reaction Ir(acac)(CO)2* → Ir(CH3C(O)CC(CH3)O)(CO)2* + H* on Ir(211) precovered with 1.6 acac per nm², 1.82 nm² cell, acac: acetylacetonate; optB88-vdW//rev-vdW-DF2 (remark: the same calculation in rev-vdW-DF2 missed its lab check on clean surfaces' barriers; the layer rearranges into a higher form than its reference, and a lower one may exist; the layer has a lower arrangement that the search missed; the search may have missed a lower arrangement of the layer); activation energy from the adsorbed reactant: 0.53 eV
elementary step CH₃CH(CH₃)OH* → CH₃CH(CH₃)O* + H* on the Ru(0001) surface precovered by 3.1 Me-amd nm⁻², 1.59 nm² cell, Me-amd: N,N'-dimethylacetamidinate; RPBE//rev-vdW-DF2 (remark: the reactant is unbound in this method, so this means little); activation energy from the adsorbed reactant: 2.14 eV